Simulation summary

r2SCAN predicts that Si on Ge's site next to interstitial H in rutile GeO2 (P42/mnm) (charge +1, Cs symmetry, atom: the defect's H, with 1 O as neighbours) has a largest eigenvalue of the on-site force-constant matrix (all other atoms held fixed) of 38.8 eV/Å², an on-site IFC (intermediate axis, other atoms fixed) of 5.64 eV/Å², a smallest eigenvalue of the on-site force-constant matrix with all other atoms held fixed of 3.08 eV/Å² and a decrease in harmonic zero-point energy on replacing hydrogen with deuterium of 95 meV.
r2SCAN with semicore states gives an In atom (bonded to 6 O at 2.07 to 2.63 Å) in amorphous In-Zn-O with In:Zn = 5:1 (defect-free, quenched sample 5) (remark: such values missed their lab check, which had only other elements; a learned potential made the glass) a ¹¹⁵In NMR quadrupolar coupling parameter C_Q of -209 MHz.
r2SCAN with semicore states gives an O atom (bonded to 2 In, 1 Ga and 1 Zn at 1.84 to 2.22 Å) in amorphous In-Ga-Zn-O (In:Ga:Zn = 5:1:6) (defect-free, quenched sample 6) (remark: such values missed their lab check; a learned potential made the glass) a ¹⁷O NMR quadrupolar coupling parameter C_Q of -3.23 MHz.
r2SCAN+rVV10//rev-vdW-DF2 gives the decomposition of adsorbed SiFI3 to adsorbed SiFI2 and adsorbed I on silicon-terminated HfSi(210) (indexed with b < c < a) (remark: not checked against measurements; an adsorbate has partly split) a surface reaction energy ΔE, each adsorbate in its own cell of -0.91 eV.
r2SCAN predicts that a near-interfacial H_i defect in the SiO2-on-4H-SiC(1-100) structure (5.6 Å into the 4H-SiC from interface 2, bonded to 1 C at charge +1, bonded to 4 Si at charge -1) (remark: one site in one model; shallow levels aren't counted) has a stable charge state q at EF = EV (4H-SiC) of 1 e and a stable charge state at the CBM of 4H-SiC of -1 e.
transition-state theory on r2SCAN+rVV10 gives the reaction N-H* + SiH2Cl2 → N-SiH2Cl* + HCl (first ligand exchange) on TiN(111) where the next N layer is entirely NH (0.93 nm² cell) (remark: this method missed its lab check on barriers) a log10[k(300 °C)/s⁻¹], starting from the adsorbed state of 7.2 and a log10[k(400 °C)/s⁻¹], starting from the adsorbed state of 7.9.
HISS gives a V_O–Cl complex near the a-HfO2/1L-MoS2 interface (1.1 Å into the amorphous HfO2 from interface 1) (remark: one site in one model; shallow levels aren't counted) a thermodynamically stable charge state over the entire 1L-MoS2 band gap of 1 e.
r2SCAN predicts that an O atom (bonded to 3 Ga; 2.76 Å from the defect) at an O vacancy (charge 0; the missing O was bonded to 2 Ga and 1 Zn; nearest metals Zn at 1.6 Å, Ga at 1.7 Å, Ga at 2.4 Å, Ga at 3.1 Å and Ga at 3.2 Å) in amorphous Ga-Zn-O with Ga:Zn = 2:1 (remark: such values missed their lab check; a learned potential made the glass) has a ¹⁷O NMR quadrupolar coupling parameter C_Q of 6.58 MHz and a ηQ of 0.33.
HSE06-D3(BJ)//r2SCAN+rVV10 predicts that the reaction O-H* + O-InEt2* → (O)2InEt* + C2H6 (later ligand exchange; following O-H* + InEt3 → O-InEt2* + C2H6; the grafted In is bonded to one O and one OH of the surface) on amorphous SiO2 with 4.1 OH per nm² (1.45 nm² cell) (remark: one patch of a glass that a learned potential made) has a calculated pre-reaction bandgap of the thin slab with surface states included of 5.36 eV, a pre-reaction HOMO level of the slab relative to E_vac of -6.70 eV, a lowest unoccupied orbital energy of the unreacted slab on the vacuum scale of -1.34 eV, a calculated E_LUMO − E_HOMO of the thin slab after the step (surface states counted, any volatile product removed) of 6.14 eV, a top of the slab's occupied states referenced to vacuum after the step once any gaseous product has left of -7.99 eV and a position of the reacted slab's lowest empty electronic state relative to E_vac after release of any product gas of -1.85 eV.
RPBE//rev-vdW-DF2 gives Mo(N(CH3)2)4(NH3)* → Mo(N(CH3)2)4(NH2)* + H* on Mo/N-terminated β-Mo2N(001) (remark: this method puts whole depositions too far uphill) a surface reaction energy ΔE, each adsorbate in its own cell of -1.14 eV.
rev-vdW-DF2//r2SCAN+rVV10 predicts that rearranged OH-terminated amorphous Al2O3 after adsorption of 0.9 HCl/nm² (1.11 nm² cell) (remark: a rebuilt layer, which a real surface needn't reach; one patch of a glass that a learned potential made) has a ΔV_vac relative to the unmodified surface, referenced to the bulk-like potential in the slab interior of 0.16 eV.
r2SCAN+rVV10//rev-vdW-DF2 predicts that CC(O)CHCO(ads) → OCCHCO(ads) + C(ads) on Rh(100) (remark: the same calculation in rev-vdW-DF2 missed its lab check) has a forward activation barrier from the adsorbed reactant of 0.82 eV.